Simulation summary

[PBEsol] ordered Sn0.5Si0.5S2 (C2): mean electron mass = 0.64 electron masses